- orthorhombic perovskite-structured LaScO3 (001)–Pb (111) interface: r2SCAN+rVV10 interlayer distance at the interface 2.56 angstrom
- fluorite-structured BaF2 (110)–Ag (001) interface: r2SCAN+rVV10 interlayer distance at the interface 2.86 angstrom
- TiN(001) on SrF2(110) (fluorite structure): r2SCAN+rVV10 interlayer distance at the interface 2.38 angstrom
- Au(111) on CaTiO3(100) (orthorhombic perovskite structure): r2SCAN+rVV10 interlayer distance at the interface 2.32 angstrom
- Pt(111) on Ta3N5(011) (pseudobrookite structure): r2SCAN+rVV10 interlayer distance at the interface 1.47 angstrom
- Pb(111) on C(110) (diamond structure): r2SCAN+rVV10 interlayer distance at the interface 2.07 angstrom
- Rh(001) on Sc2Si2O7(110) (thortveitite structure): r2SCAN+rVV10 interlayer distance at the interface 1.85 angstrom
- Al-terminated aluminium diboride-structured AlB2 (10−14)–NiAl (110) interface: r2SCAN+rVV10 interlayer distance at the interface 1.75 angstrom
- orthorhombic perovskite-structured CaZrO3 (001)–W (110) interface: r2SCAN+rVV10 interlayer distance at the interface 1.87 angstrom
- zabuyelite-structured Li2CO3 (001)–Pt (111) interface: r2SCAN+rVV10 interlayer distance at the interface 2.69 angstrom
- rhombohedral MoB2-structured MoB2 (01−12)–Cr (110) interface: r2SCAN+rVV10 interlayer distance at the interface 1.76 angstrom
- zinc blende-structured BAs (110)–Be (0001) interface: r2SCAN+rVV10 interlayer distance at the interface 1.75 angstrom
- ilmenite-structured MgTiO3 (0001)–Ni (111) interface: r2SCAN+rVV10 interlayer distance at the interface 2.20 angstrom
- β-YF3-structured YF3 (111)–Au (111) interface: r2SCAN+rVV10 interlayer distance at the interface 2.11 angstrom
- rhombohedral trifluoride-structured AlF3 (11−20)–Ni (111) interface: r2SCAN+rVV10 interlayer distance at the interface 2.40 angstrom
- Cr(110) on ZrO2(111) (baddeleyite structure): r2SCAN+rVV10 interlayer distance at the interface 1.52 angstrom
- Cu(001) on LiGaO2(010) (β-NaFeO2 structure): r2SCAN+rVV10 interlayer distance at the interface 1.83 angstrom
- Sn(100) on Pt2Si(112) (ThH2 structure): r2SCAN+rVV10 interlayer distance at the interface 2.21 angstrom
- SrO-terminated cubic perovskite-structured SrTiO3 (001)–CuAu (101) interface: r2SCAN+rVV10 interlayer distance at the interface 2.60 angstrom
- antifluorite-structured Li2O (110)–NiAl (110) interface: r2SCAN+rVV10 interlayer distance at the interface 2.14 angstrom
- spinel-structured ZnGa2O4 (001)–Mo (110) interface: r2SCAN+rVV10 interlayer distance at the interface 1.88 angstrom
- Ca-terminated orthorhombic perovskite-structured CaZrO3 (010)–Al (111) interface: r2SCAN+rVV10 interlayer distance at the interface 2.43 angstrom
- Tl(0001) on AlF3(10−10) (rhombohedral trifluoride structure): r2SCAN+rVV10 interlayer distance at the interface 2.63 angstrom
- Sn-terminated orthorhombic perovskite-structured CaSnO3 (010)–Ag (001) interface: r2SCAN+rVV10 interlayer distance at the interface 1.96 angstrom
- sinoite-structured Si2N2O (010)–Ti (0001) interface: r2SCAN+rVV10 interlayer distance at the interface 1.58 angstrom
- BN (0001) (layered boron nitride type)–Rh (001) interface: r2SCAN+rVV10 interlayer distance at the interface 2.59 angstrom
- B-type pentoxide-structured Ta2O5 (110)–Cu3Au (111) interface: r2SCAN+rVV10 interlayer distance at the interface 2.13 angstrom
- Fe(110) on TaSi2(10−11) (C40 structure): r2SCAN+rVV10 interlayer distance at the interface 0.92 angstrom
- Si3N4 (10−10) (β-silicon nitride type)–RuAl (110) interface: r2SCAN+rVV10 interlayer distance at the interface 1.87 angstrom
- In2O3 (110) (bixbyite type)–Sn (100) interface: r2SCAN+rVV10 interlayer distance at the interface 2.25 angstrom
- SiC (110) (zinc blende type)–Pb (001) interface: r2SCAN+rVV10 interlayer distance at the interface 2.09 angstrom
- zircon-structured HfSiO4 (100)–Cu (001) interface: r2SCAN+rVV10 interlayer distance at the interface 1.77 angstrom